Calculated properties

| compound | symmetry | case | method | remark | total magnetization of the cell [Bohr magnetons] | highest spin magnetic moment among all atomic sites [Bohr magnetons] |
|---|---|---|---|---|---|---|
| cristobalite-type BAsO₄ | - | neutral vacancy on the B sublattice (V_{B}), 30 atoms per supercell | PBEsol | - | 3 | 0.554 |
| inverse spinel Mg₂TiO₄ | Imma, no. 74 | Ag on the Mg site (Ag_{Mg}) (4-fold site), substitution level 1/8 | PBE | doubtful | 0.999 | 0.349 |
| In₅NP₂As₂ | Cm, no. 8 | neutral vacancy on the In sublattice (V_{In}) (site 2 of 5), 30 atoms per supercell | r²SCAN | doubtful: the moment doesn't fit the electron count, so bands are partly filled on this k-mesh | 2.111 | 0.687 |
| ordered BaHf₀.₅Zr₀.₅O₃ | P4/mmm, no. 123 | neutral Hf antisite on the Ba site (Hf_{Ba}), 30 atoms per supercell | PBEsol | doubtful: the moment doesn't fit the electron count, so bands are partly filled on this k-mesh | 0.999 | 0.491 |